Calculated properties

| formula | space group | system | method | remark | result |
|---|---|---|---|---|---|
| zinc-blende gallium monophosphide | - | vacancy–H defect pair (V_Ga–H_i), charge 0, spin 1, about C3v symmetry, nucleus: P with 4 Ga at 2.36 to 2.38 Å, 3.91 Å from the atom with the most spin, mean of 6 alike | PBEsol on HSE06 geometries | the isotropic part lacks core polarization; in a test radical the isotropic part was over 25% off the all-electron value | isotropic hfcc a(³¹P) 12.3 MHz; ³¹P anisotropic hyperfine coupling constant b (A∥ = a + 2b) 8.58 MHz |
| wurtzite zinc monoxide | - | Ir substituting for Zn (Ir_Zn), charge +1, spin 1, about Cs symmetry, nucleus: Zn with 4 O at 1.96 to 1.97 Å, 3.43 Å from the atom with the most spin, mean of 2 alike | DD-PBE0 on HSE06 geometries | - | zinc-67 nuclear quadrupole coupling constant (NQCC) 3.82 MHz; Voronoi atomic spin population ρ 0.008 electrons |
| amorphous HfO2 between TaN(001) electrodes with 4.8 more O per nm² | - | Ta atom (bonded to 6 N at 1.85 to 2.66 Å; bonded to the added N; 0.3 Å outside the electrode's outer plane) at N on O's site (2.1 Å into the amorphous HfO2 from the electrode's outer plane) in a stack | PBEsol ΔSCF on r²SCAN geometries | atoms' shifts narrowly missed their lab check; one small model of the interface; the stack has a lower, rebuilt form; includes a wider rearrangement of the stack | offset of the solid's Fermi-referenced Ta 4f binding energy from the vacuum-referenced Ta 4f ionization energy of gaseous TaF5 -11.13 eV; Ta 4f core-level shift relative to the mean binding energy inside the defect-free electrode 0.26 eV; tantalum 4f chemical shift excluding final-state screening, referred to the average photoemission line inside the electrode when the defect is not present -0.05 eV; screening contribution to the Ta 4f binding-energy shift, referenced to the average inside the electrode of the defect-free stack 0.31 eV |
| ReCl5 + (CH3)3CNH2 → Re((CH3)3CNH)Cl4 + HCl (protonolysis, gas phase) | - | - | ωB97M-V//ωB97X-D3(BJ) | this method missed its lab check on transition metals' reaction enthalpies; strong spin-orbit coupling is left out | enthalpy change from reactants to products at 298 K -63.2 kJ/mol; ΔG_r at 1 bar and 100 °C -52.8 kJ/mol; ΔG_r at 1 bar and 200 °C -49.6 kJ/mol; ΔG_r at 1 bar and 300 °C -46.4 kJ/mol; ΔG_r at 1 bar and 400 °C -43.3 kJ/mol |
| reaction Ru(C6H6)(chd)* → Ru(C6H6)* + chd* on Al-terminated RuAl(100) precovered with 22.3 Ru per nm² | - | 1.61 nm² cell, chd: 1,3-cyclohexadiene | harmonic transition-state theory on optB88-vdW//rev-vdW-DF2 | the same calculation in rev-vdW-DF2 missed its lab check on clean surfaces' barriers; the search may have missed a lower arrangement of the layer; no saddle, and the path may rise further; may be too fast, as any rise to the separated fragments isn't counted | log10 of the reaction probability per incident gas molecule at 300 °C 0.0 |
| β-Si3N4(0001) surface with 6.0 NH2 and 6.0 NH groups per nm² | - | etch step (*N)2(*NH)Si(NH2) + HCl(g) + H2O(g) → (*N)2(*NH)SiCl + H2O(g) + NH3(g) (HCl replacing NH2, with H2O as the proton's relay), 1.50 nm² cell | transition-state theory on HSE06-D3(BJ)//r²SCAN+rVV10 | r2SCAN+rVV10 missed its lab check on barriers; a higher saddle may lie on the way; the saddle covers only a later part of the step | log10 of the first-order rate constant in s⁻¹ for reaction of the adsorbed reactant at 25 °C -23.2; log10 of the first-order rate constant in s⁻¹ for reaction of the adsorbed reactant at 250 °C -7.3; log10 of the first-order rate constant in s⁻¹ for reaction of the adsorbed reactant at 600 °C 1.2 |
| β-Ga2O3 | C2/m | Cd on Ga's site, charge +1, spin 1, on the Ga site with 6 O at a mean 2.00 Å, about Cs symmetry, nucleus: O with 3 Ga at 1.88 to 2.04 Å and 1 Cd at 2.20 Å, 2.78 Å from the atom with the most spin, mean of 2 alike | PBEsol on HSE06 geometries | - | a_iso(¹⁷O) -7.41 MHz; ¹⁷O anisotropic hfi parameter (A∥ − a)/2 -10.6 MHz; C_Q(¹⁷O) -1.96 MHz; Voronoi atomic spin population ρ 0.131 electrons |
| amorphous LaAlO3 | - | reaction La-O + HBr → La-Br + H-O of one molecule with one La-O bond, at one 2.36 Å bond picked as typical, with the attacked La bonded to 8 O, and the leaving O to 4 La at angles of 106°, 106° and 112° to the bond | PBE0-D3(BJ) on r²SCAN+rVV10 geometries | the same calculation in r2SCAN+rVV10 missed its lab check on reaction energies; a learned potential made the glass; other bonds change too; the search is unsure in glasses with a metal; the molecule falls apart with no barrier; the attacked bond doesn't fully break; includes a lasting rearrangement of the glass | overall reaction energy from the free gas molecule and guest-free glass to the product (negative if downhill) 0.71 eV |
| the aqueous cleavage of the Si-Si bond of SiH2(SiH3)-SiH3 (a cluster model of silicon) by HF | - | 1 further explicit water, etchant at 1 mol/L, associative path | LC-ωPBE-D3(BJ)/SMD//B3LYP-D4 | this method missed its lab check; the change with temperature is unreliable | log10 of the reaction rate per bond in 1/s from the Eyring equation at 80 °C with 1 M etchant -12.2 |
| bilayer of MoSiGeN4 (N-Si-N-Mo-N-Ge-N from the bottom) on MoSiGeN4 (N-Ge-N-Mo-N-Si-N from the bottom) sliding from AbBcBbA BcCaCcB to AbBcBbA CaAbAaC stacking | - | sites lettered from the bottom, anions in capitals | r²SCAN+rVV10 | not checked against measurements | lateral sliding barrier divided by the in-plane cell area 1.912 meV Å⁻²; ideal interlayer shear strength 562 MPa; monolayer 2D elastic constant C11 524.8 N/m; monolayer 2D elastic constant C12 157.8 N/m |
| 4H-carborundum | - | interstitial Rh (Rh_i), 4H polytype, charge +3, atom: C with 4 Si at 1.92 to 2.00 Å and 1 Rh at 2.20 Å, 2.2 Å from the defect | HSE06 ΔSCF on r²SCAN geometries | such values missed their lab check | C 1s core-level shift relative to the same site in the perfect crystal 2.19 eV; C 1s core-level shift with respect to the site-averaged pristine bulk value 2.22 eV |
| B diffusion along the coincidence-site-lattice interface between Mo(110) and β-Si3N4(0001) | - | matched at 15:2 surface cells, rotated by 19.5°, Si3N4 strained by 3.6% and 1.5% | DFT (PBEsol) | the same calculation in r2SCAN missed its lab check; an idealized interface; some host atoms leave their sites in the lowest form | ΔE for moving the solute from its most stable bulk Mo site to the segregation site (negative = downhill) -2.21 eV |
| indium gallium oxide (amorphous, 1 In per 1 Ga) | - | In atom (bonded to 6 O; 2.66 Å from the defect) at an O vacancy (charge +2; the missing O was bonded to 1 In and 3 Ga; nearest metals Ga at 2.2 Å, Ga at 2.3 Å, Ga at 2.3 Å, In at 2.7 Å and Ga at 3.0 Å) | HSE06 on r²SCAN geometries | such values missed their lab check, which had only other elements; a learned potential made the glass | ¹¹⁵In C_Q 285 MHz |
| NaCl-type ZnO with 4.17% Na and 4.17% Ga substitution on the cation sublattice | - | stress-free, one quasi-random Zn44Na2Ga2O48 cell | DFT (PBEsol) | the same calculation in r2SCAN+rVV10 missed its lab check | energy above the wurtzite phase 191.5 meV per formula unit |
| aqueous cleavage of the Ti-N bond of Ti(OOH)(OH)2-NHTi(OH)3 (a cluster model of titanium nitride in peroxide) by HF with H3O⁺ | - | 3 further explicit waters, etchant at 1 mol/L, its parts already together, a path on which the metal first binds the new group | r²SCAN-D4/SMD//B3LYP-D4 | this method missed its lab check; includes the metal's uptake of water; the metal may hold too few waters; forms with a further bridge, which can be much lower, were left out | complexation free energy at 25 °C (reactant complex minus separated reactants) -44.5 kJ/mol; Gibbs free energy change at 25 °C from the separated reactants to transition state 1 (Ti-F bond-forming step) -11.1 kJ/mol; intermediate free energy referenced to the free reactants (bond not yet broken, entering group other than water bonded to the metal, 25 °C) -76.7 kJ/mol; ΔG of TS2 vs. separated reactants (Ti–N cleavage, 25 °C) -48.3 kJ/mol; G(product complex) − G(separated reactants) at 25 °C -157.2 kJ/mol |
| aqueous In(OH)2(H2O)-OIn(OH)2(H2O) + OH⁻ reaction (In–O cleavage, In2O3 cluster model) | - | 3 further explicit waters, etchant at 1 mol/L, hydrolysis | LC-ωPBE-D3(BJ)/SMD//B3LYP-D4 | this method missed its lab check; includes the metal's uptake of water; the metal may hold too few waters; forms with a further bridge, which can be much lower, were left out | complexation free energy at 25 °C (reactant complex minus separated reactants) -53.7 kJ/mol; G(product complex) − G(separated reactants) at 25 °C -36.8 kJ/mol |
| carbon | Fd-3m | substitutional Ag (Ag_C), charge +2, spin 1/2, about C3v symmetry, nucleus: C with 4 C at 1.53 to 1.56 Å, 2.55 Å from the atom with the most spin, mean of 6 alike | r²SCAN on HSE06 geometries | in a test radical the isotropic part was over 25% off the all-electron value | carbon-13 contact hyperfine coupling 6.59 MHz; dipolar ¹³C hyperfine coupling constant T (A∥ = a_iso + 2T) 1.38 MHz |
| reaction SiH3CH3* → CH3* + SiH3* on Si-terminated IrSi(011) (axes b < a < c) precovered with 7.6 Si per nm² | - | 1.57 nm² cell | rev-vdW-DF2 | not checked against measurements | energy change of the surface reaction, each species adsorbed on its own -0.86 eV |
| an O vacancy with added 2 F near the interface of amorphous HfO2 on amorphous In2O3 | - | 2.0 Å into the amorphous HfO2 from interface 1 | HISS | one site in one model; a lower state of another sort isn't counted; a lower structure may be missing; its depth differs with its charge; not checked against measurements | binding energy of 2 F relative to free atoms (positive = bound), with the Fermi level at midgap of amorphous In2O3 6.55 eV; binding energy against dissociation into 2 free F atoms (positive = bound), at E_F = E_C of amorphous In2O3 9.51 eV |
| reactant complex of the gas-phase oxygen transfer Rh(MeCp) + N2O → RhO(MeCp) + N2 | - | triplet | r²SCAN-D4//ωB97X-D3(BJ) | not checked against measurements | relative enthalpy ΔH at 298 K (isolated reactants taken as zero) -109.2 kJ/mol |
| epitaxial Al0.25Ga0.75N constrained to the in-plane lattice of its GaN(0001) substrate | - | Al atom (bonded to 4 N at 1.84 to 2.21 Å; 2.7 Å from the defect's centre; 3.4 Å into the Al0.25Ga0.75N from the interface at the Ga face (0001) of GaN) at an N vacancy (charge +3; 6.1 Å into the Al0.25Ga0.75N from the interface at the Ga face (0001) of GaN) in a stack | r²SCAN ΔSCF on HSE06 geometries | atoms' shifts narrowly missed their lab check; one small model of the interface; the alloy is an ordered stand-in; the frozen core made Al's shifts 12% off in test molecules | ΔE_B(Al 2p) relative to the same atom in the defect-free system 1.49 eV |
| free-standing ZrO2 slab (parent phase: monoclinic P21/c, orientation: (001), cation layers: 6) | - | 2×1 cell, bare, doped with 2 Dy for Zr and 1 O vacancy per 54 Å² cell, dopants in the outermost cation layer | r²SCAN+rVV10 | this method missed its lab check; includes the doped film's leaving its phase with the dopants in the middle | Dy segregation energy relative to the film center, negative when favorable -0.215 eV per Dy |
| cubic dysprosia | - | Ru atom occupying a Dy lattice site, Wyckoff site 8a, coordination number 6 with O ligands, mean distance 2.28 Å, optimal growth conditions for this dopant, elemental-referenced chemical potentials 0 eV (Ru) and -6.49 eV (Dy) | r²SCAN with HSE06 band edges | the guest's 4f shell is frozen; not checked against measurements | defect formation energy with E_F halfway between the VBM and CBM 1.42 eV |
| Si(111) with a monolayer of H (one on each outermost Si atom) | - | etch step (*Si)SiI3 + I2(g) → *SiI + SiI4(g) (I2 breaking the last Si-Si back bond; once the site has reacted with 2 HI), 1.15 nm² cell | RPBE//r²SCAN+rVV10 | not checked against measurements; may include the relief of strain in an etched pit; other bonds change too | E(separated products) − E(separated reactants) -2.13 eV; reaction energy ΔE_r (free reactants to adsorbed products, desorption excluded) -1.98 eV; E_des of the gaseous product -0.14 eV |
| gas-phase formation of Zn(SiCl3)Cl and SiCl4 from ZnCl2 and Si2Cl6 by silylation | - | - | r²SCAN-D4//ωB97X-D3(BJ) | not checked against measurements | enthalpy change from reactants to products at 298 K -2.1 kJ/mol |
| aqueous conversion of [Sr(H3SiO4)(OH)(H2O)6] (distorted dodecahedral, singlet, ligand bound by 1 OH, protonated at O ×2 and coordinated O) to [Sr(H2SiO4)(H2O)6] (dodecahedral, singlet, ligand bound by 2 O, protonated at O ×2) | - | balanced by liquid water; ligand, in any protonation state: silicate | ωB97M-V/SMD//B3LYP-D4 with no outer waters | not checked against measurements | standard-state Gibbs free energy change (25 °C) -1.0 kJ/mol |
| gallium zinc oxide (amorphous, 2 Ga per 1 Zn) | - | Ga atom (bonded to 4 O; 3.01 Å from the defect) at interstitial H (charge -1; as H on metal; nearest metals Zn at 1.7 Å, Ga at 1.7 Å, Ga at 2.8 Å, Ga at 3.0 Å and Ga at 3.4 Å) | HSE06 on r²SCAN geometries | such values missed their lab check; a learned potential made the glass; usually not the lowest form at this charge; the sign means little, as η is near 1 | C_Q(⁷¹Ga) 8.7 MHz |
| GaN(10-10), with one NH2 on each top Ga and one H on each top N | - | etch step *Ga + *NH2 + HF(g) → *Ga-F + NH3(g) (HF turning NH2 into NH3; once the site has reacted with 1 HF), 0.99 nm² cell | rev-vdW-DF2//r²SCAN+rVV10 | not checked against measurements; a better way to the gas may need less | E_des of the gaseous product 0.15 eV |
| α-Al2O3 (0001) (hydroxylated, bridging OH: 15.3 nm⁻²) | - | C atom (in C4H12N2Sb; bonded to 3 H and N; one of 4 alike) of the adsorbed product of the step O-H* + Sb(NMe2)3 → O-Sb(NMe2)2* + HNMe2, coverage 0.73 per nm² | r²SCAN ΔSCF on r²SCAN+rVV10 geometries | its lab check passed, but had no case like this; the product may have lower forms; less sure, as electrons probably drifted into a level that the hole pulls down | binding energy E_b of the carbon 1s level with respect to the vacuum level of the surface without adsorbates (calibrated to one measured line) 290.12 eV |
| monoclinic hafnium(IV) oxide | P21/c | Ta–Zr defect pair (Ta_Hf–Zr_Hf), charge 0, spin 1/2, about C1 symmetry, nucleus: O with 1 Ta at 2.01 Å and 2 Hf at 2.08 to 2.13 Å, 2.01 Å from the atom with the most spin | hybrid DFT (HSE06) | - | principal component of A(¹⁷O) with the smallest absolute value -1.43 MHz; ¹⁷O principal hyperfine coupling constant (middle by magnitude) 6.20 MHz; largest-magnitude principal value of the ¹⁷O hyperfine tensor 8.81 MHz; core-polarisation term of the isotropic ¹⁷O HFCC 0.04 MHz |
| bare AlN(10-10) | - | surface N atom (bonded to 3 Al, and to Al of the adsorbate; level with the adsorbate-free surface's top heavy atom) beside reacted AlMe2(OiPr) (split into C4H10AlO (on Al and N) and CH3 (on Al)), coverage 0.59 per nm² | r²SCAN on r²SCAN+rVV10 geometries | other products may be lower | N Bader charge (ground state) -2.40 e; Bader charge of N with the core hole (hole charge included) -1.77 e |
| reactant complex of the gas-phase oxidative addition Rh(C2H4)Cp + HF → RhH(C2H4)CpF | - | singlet | ωB97M-V//ωB97X-D3(BJ) | not checked against measurements | relative enthalpy ΔH at 298 K (isolated reactants taken as zero) -27.9 kJ/mol |